{"formula": "ordered AuCd0.5Zn0.5", "sg": "I4/mmm", "xc": "r²SCAN", "density [g/cm³]": 13.66, "mean distance to the nearest neighbour [Å]": 2.828, "shortest distance from Au to another atom [Å]": 2.828}
{"formula": "SrIn4As2", "sg": "C2/m", "xc": "PBEsol", "density of states within about 0.2 eV of the Fermi level [states/eV per atom]": 0.389}
{"formula": "Li2MnCl4", "sg": "I-42m", "case": "+2.4% biaxial strain parallel to (001)", "xc": "PBEsol+SOC", "largest spin moment on one atom [μB]": 4.329, "largest orbital moment on one atom, in size [μB]": 0.003}
{"formula": "LaZnGeI", "sg": "R-3m", "case": "+2.4% biaxial strain parallel to (0001)", "xc": "r²SCAN+D3(BJ)", "energy relative to the unstrained cell [meV/atom]": 9.877, "mean in-plane stress, positive in tension [GPa]": 2.229}
{"formula": "ordered In2.5Ga0.5Te4", "sg": "I-4", "xc": "PBEsol", "density of states within about 0.4 eV of the Fermi level [states/eV per atom]": 0.280}
{"formula": "ordered Ge1.5Si1.5N4", "sg": "R3", "case": "-0.75% biaxial strain parallel to (0001)", "xc": "GW (G₀W₀@r²SCAN)", "calculated band gap [eV]": 5.1}
{"formula": "CuAsN2", "sg": "P1", "xc": "r²SCAN", "volume [Å³ per atom]": 12}
{"formula": "Mn5Ni6Al", "sg": "Immm", "xc": "TM", "density of states within about 0.4 eV of the Fermi level [states/eV per atom]": 0.665, "spin polarisation near the Fermi level [%]": -38.75, "largest spin moment on one atom [μB]": 3.531}